Calculated properties

The reaction [C4H7O]* + Mo(NtBu)2(NMe2)2 → NMe2* + [C4H7O]Mo(NtBu)2(NMe2)* (Mo(NtBu)2(NMe2)2 = bis(tert-butylimido)bis(dimethylamido)molybdenum) at a full inhibitor layer of butanal (bound by butanal → C4H7O* + ½ H2; 5.6 per nm²) on pristine (100) surface of TiN (1.78 nm² surface unit cell) was studied in r2SCAN+rVV10 (remark: not checked against measurements; from a constrained structure, not a true saddle; its electronic state is in doubt), where its barrier height measured from the adsorbed state equals 5.72 eV.
The etch step Cl2(g) → Cl (on the site's neighbour Si) + Cl (on the site's own Si), with the surface's Si-Si (the named bond) parted (the first reaction of Cl2 near the Si-Si dimer bond of (*O)(*Si)(*SiCl)SiCl; O inserted in one of its back bonds) on Si(100)-(2×1), with one Cl on each dimer atom (1.18 nm² cell) was studied in rev-vdW-DF2//r2SCAN+rVV10 (remark: r2SCAN+rVV10 missed its lab check on barriers; another bond may react more easily), where its barrier height ΔE‡ above the adsorbed pre-reaction complex equals 0.46 eV, its transition-state energy minus the sum of the isolated reactant energies equals 0.25 eV, its E_a (reverse) equals 2.45 eV and its overall activation energy (maximum energy increase from any state to any subsequent state) equals 0.46 eV.
Within HSE06-D3(BJ)//r2SCAN+rVV10, the etch step (*O)SiF3 + SF4(g) → *OSF3 + SiF4(g) (SF4 breaking the last Si-O back bond; once the site has reacted with 2 HF) on OH-terminated amorphous SiO₂ (4.1 OH nm⁻²) (reaction site: Si, initial bonds to F: 1.56, 1.57 and 1.57 Å, to O: 1.60 Å, bond broken: 1.60 Å, cell area: 1.45 nm²) (remark: r2SCAN+rVV10 missed its lab check on barriers; one patch of a glass that a learned potential made; one site of one small amorphous model; the surface is metastable, as it has a lower form) is found to have a barrier height ΔE‡ above the adsorbed pre-reaction complex of 0.67 eV, a transition-state energy minus the sum of the isolated reactant energies of 0.25 eV and a reverse activation energy from an intermediate of 0.15 eV.
Within optB88-vdW//r2SCAN+rVV10, the reaction C6H9* + H2O → hexyne + OH* at a full inhibitor layer of 3-hexyne (bound by hexyne → C6H9* + ½ H2; 2.7 per nm²) on clean Cu(111) (1.48 nm² surface unit cell) (remark: r2SCAN+rVV10 missed its lab check on layers' densities and losses; a higher saddle may lie on the way) is found to have a barrier height measured from the adsorbed state of 0.65 eV and a transition-state level, with the zero of energy at the separated reactants of 0.29 eV.
Within r2SCAN+rVV10, the etch step (*Ge)2(*SiF)GeF + HF(g) → (*Ge)2GeF2 + *SiHF (HF breaking the Ge-Si dimer bond) on Si0.5Ge0.5(100)-(2×1), with one F on each dimer atom (1.22 nm² cell) (remark: this method missed its lab check on barriers; one random arrangement of the alloy) is found to have a barrier height measured from the adsorbed state of 1.58 eV, a relative energy of the transition state, with the separated reactants as zero of 1.11 eV and an E_b,rev of 2.02 eV.
The etch step SF6(g) → 3 F (each on 1 Al) + SF3 (near the surface, with no covalent bond to it), where the SF3 is held as a cation (SF6 breaking its S-F bond) on clean Al(111) (surface unit cell of 1.10 nm²) was studied in RPBE//r2SCAN+rVV10 (remark: not checked against measurements; a structure isn't fully relaxed), where its barrier height measured from the adsorbed state equals 0.13 eV, its relative energy of the transition state, with the separated reactants as zero equals 0.20 eV, its E_b,rev equals 4.56 eV and its overall energy barrier (largest energy rise from any state to any later state) equals 0.20 eV.
The reaction O-H* + Mo(C6H6)2 → O-Mo(C6H6)(C6H6·H)* on amorphous HfO2 with 6.7 OH per nm² (1.19 nm² cell) was studied in r2SCAN+rVV10 (remark: this method missed its lab check on barriers; a lower path may exist; one patch of a glass that a learned potential made), where its barrier height measured from the adsorbed state equals 1.64 eV.
The etch step CH2F2(g) → CH2F (on 1 O and 1 Ti) + F (on 1 Ti) (CH2F2 breaking its C-F bond) on bare anatase TiO2(101) (1.16 nm² cell) was studied in HSE06-D3(BJ)//r2SCAN+rVV10 (remark: not checked against measurements), where its barrier height ΔE‡ above the adsorbed pre-reaction complex equals 1.50 eV, its transition-state energy minus the sum of the isolated reactant energies equals 0.99 eV, its E_a (reverse) equals 2.21 eV and its overall activation energy (maximum energy increase from any state to any subsequent state) equals 1.50 eV.
The reaction NH2* + iPrOH → OiPr* + NH3 (iPrOH = isopropanol) on amorphous Si₃N₄ with 4.3×10¹⁴ cm⁻² NH₂ and 4.3×10¹⁴ cm⁻² NH (1.16 nm² surface unit cell) was studied in HSE06-D3(BJ)//r2SCAN+rVV10 (remark: r2SCAN+rVV10 missed its lab check on barriers; its edge-sharing tetrahedra may be unusually reactive; one patch of a glass that a learned potential made; the slab has a lower form), where its barrier height measured from the adsorbed state equals 1.64 eV and its transition-state level, with the zero of energy at the separated reactants equals 0.72 eV.
Within optB88-vdW//r2SCAN+rVV10, the reaction [C6H17N2Si]* + MoO2(acac)2 → acac* + [C6H17N2Si]MoO2(acac)* (MoO2(acac)2 = bis(acetylacetonato)dioxomolybdenum) at a full inhibitor layer of bis(dimethylamino)dimethylsilane (bound by SiMe2(NMe2)2 → SiC6H17N2* + ½ H2; 2.0 per nm²) on clean Mo(110) (1.54 nm² surface unit cell) (remark: not checked against measurements; from a constrained structure, not a true saddle; the adsorbed precursor is ionized, so this holds only at about one per cell) is found to have a barrier height measured from the adsorbed state of 3.98 eV.
Within ωB97M-V//r2SCAN+rVV10, the ligand transfer F* + SiCl4 → Cl* + SiFCl3, which hands Cl to a top Zr atom (originally bonded to 5 F and 3 O) on fluorinated (1̄11)-oriented slab of monoclinic ZrO₂ with 18.0 × 10¹⁴ fluorine atoms per cm² (surface unit cell of 1.33 nm²) (remark: r2SCAN+rVV10 missed its lab check on barriers; a higher saddle may lie on the way; the starting site has a lower form; the surface is metastable, as it has a lower form) is found to have a barrier height measured from the adsorbed state of 0.83 eV, a relative energy of the transition state, with the separated reactants as zero of 0.34 eV and a reverse activation barrier relative to the adsorbed products of 0.50 eV.
Within RPBE//r2SCAN+rVV10, the reaction SiH4(g) → SiH3* + H* (dissociative adsorption; SiH3 goes to the N atom and H to the Al atom) at two bonded surface atoms (bare Al and bare N) on clean AlN(101̄0) surface (surface cell area 1.23 nm²) (remark: r2SCAN+rVV10 missed its lab check on barriers) is found to have a ΔE‡ (from the adsorbed state) of 0.10 eV, a ΔE‡ measured from the infinitely separated reactants of 0.03 eV and an energy barrier of the reverse step of 1.77 eV.
Within HSE06-D3(BJ)//r2SCAN+rVV10, the reaction SiH2Cl2(g) → SiHCl2* + H* (dissociative adsorption) at the two atoms of one dimer (bare Si and bare Si) on clean Si₀.₇₅Ge₀.₂₅(001) surface with (2×1) periodicity (surface cell area 2.41 nm²) (remark: r2SCAN+rVV10 missed its lab check on barriers; one random arrangement of the alloy) is found to have a ΔE‡ (from the adsorbed state) of 0.24 eV, a ΔE‡ measured from the infinitely separated reactants of -0.37 eV, an energy barrier of the reverse step of 2.09 eV and an overall activation energy, largest rise from any state to a later one of 0.24 eV.
Within RPBE//r2SCAN+rVV10, the etch step CH2F2(g) → CH2F (on 1 Mg and 1 O) + F (on 1 Mg) (CH2F2 breaking its C-F bond) on MgO(100) (clean surface) (1.41 nm² supercell) (remark: not checked against measurements) is found to have a barrier height ΔE‡ above the adsorbed pre-reaction complex of 2.28 eV, a transition-state energy minus the sum of the isolated reactant energies of 2.42 eV, an E_a (reverse) of 2.38 eV and an overall activation energy (maximum energy increase from any state to any subsequent state) of 2.42 eV.
Within rev-vdW-DF2 on r2SCAN+rVV10 geometries, the reaction Si-O + H2O → Si-OH + H-O of one molecule with one Si-O bond in Y₂Si₂O₇ glass (2 typical bonds, averaged) (remark: barely checked against measurements; a learned potential made the glass; probably about 0.2 eV too low, to judge by coupled cluster on molecules; the search is unsure in glasses with a metal; many such bonds gave no path; the molecule may have easier ways to react; includes the molecule's move from another atom, where it may react more easily; at some sites a higher saddle may lie on the way) is found to have a transition-state energy above the molecule's lowest state beside the bond of 1.02 eV.
The reaction Si-O + HF → Si-F + H-O of one molecule with one Si-O bond in a-SiO_x with x = 1.5 (simulation cell: Si₄₄O₆₆) (reaction at the bond whose TS lies lowest of those examined) was studied in rev-vdW-DF2 on r2SCAN+rVV10 geometries (remark: barely checked against measurements; the glass is a bond-switching model; probably about 0.2 eV too low, to judge by coupled cluster on molecules), where its transition-state energy above the molecule's lowest state beside the bond equals 0.71 eV.